| Formula | Symmetry | Case | Method | Mean outward displacement of first-shell atoms from the defect site [Å] | Largest displacement magnitude among host-lattice atoms [Å] |
|---|---|---|---|---|---|
| TaNbCo6 | #123 | neutral Co-site vacancy (VCo) (next to 8 Co and 4 Nb), periodic cell with 32 atoms | PBE | -0.015 | 0.068 |
| Ga2Al3As3Sb2 | #1 | neutral Al antisite on the Ga site (AlGa) (next to 4 As), periodic cell with 30 atoms | PBE | -0.011 | 0.011 |
| W2MoGe2Si4 | #44 | neutral Si-site vacancy (VSi) (next to 4 Ge, 1 Mo, 1 Si and 4 W), periodic cell with 27 atoms | PBE | -0.016 | 0.172 |
| TaSSe | #156 | neutral Se-site vacancy (VSe) (site 1 of 4), periodic cell with 36 atoms | PBE+D3(BJ) | 0.265 | 0.551 |
| cubic perovskite barium manganese trioxide | - | neutral Mn-site vacancy (VMn), periodic cell with 40 atoms | PBEsol | 0.220 | 0.220 |
| Ti2TaNbRu4 | #166 | neutral Ru antisite on the Ta site (RuTa), periodic cell with 32 atoms | r2SCAN | 0.118 | 0.206 |
| Ge11Si | #1 | neutral Ge-site vacancy (VGe) (site 2 of 11), periodic cell with 24 atoms | PBE | -0.149 | 0.360 |
| LiTiO2 | #141 | neutral Li antisite on the Ti site (LiTi), periodic cell with 32 atoms | PBE | 0.061 | 0.180 |
| InGa3O6 | Cm | neutral O vacancy (site 6 of 6), 30-atom cell | PBEsol | -0.105 | 0.346 |
| Ag3Al5 | #38 | neutral Al-site vacancy (VAl) (site 1 of 4), periodic cell with 32 atoms | PBEsol | -0.041 | 0.086 |
| zinc-blende ScN | F-43m | neutral Sc vacancy, 32-atom cell | PBE | 0.350 | 0.350 |
| ReMoO6 | P4mm | neutral O vacancy (next to 1 Mo and 1 Re), 32-atom cell | PBE | 0.154 | 0.316 |
| CoPt2NiAl4 | Amm2 | neutral Co vacancy, under +1.5% of biaxial strain in the (001) plane (on the ordered crystal's own axes), 32-atom cell | PBEsol | -0.002 | 0.052 |
| Ge5SiN8 | R-3m | neutral Ge vacancy (6-fold site), 28-atom cell | PBEsol | 0.139 | 0.216 |
| Nb2CN | Pmmn | neutral N vacancy, 32-atom cell | PBEsol | -0.024 | 0.066 |
| CoNi3Si8 | Fmmm | neutral Si vacancy, 24-atom cell | PBE | 0.015 | 0.069 |
| ScInN2 | #123 | neutral N-site vacancy (VN) (next to 4 In and 2 Sc), periodic cell with 32 atoms | PBE | 0.025 | 0.152 |
| chalcopyrite silver indium diselenide | - | neutral In antisite on the Ag site (InAg), periodic cell with 32 atoms | PBEsol | 0.070 | 0.123 |
| Cu2Sb-type manganese aluminum germanide | - | neutral Ge-site vacancy (VGe), periodic cell with 24 atoms | PBEsol | -0.087 | 0.221 |
| Na3AlGeSe | Cc | neutral Al vacancy, 24-atom cell | PBEsol | -0.094 | 1.018 |
| Hf6ZrInN8 | #139 | neutral Hf-site vacancy (VHf), periodic cell with 32 atoms | PBEsol | 0.066 | 0.083 |
| InGaO3 | #8 | neutral In-site vacancy (VIn) (4-fold site), periodic cell with 30 atoms | PBEsol | 0.055 | 0.297 |
| KS | P-62m | neutral S vacancy (site 1 of 2), 36-atom cell | PBE | -0.874 | 0.874 |
| Si6C5Ge | Pmm2 | neutral C vacancy (site 1 of 3), 48-atom cell | r2SCAN | -0.077 | 0.374 |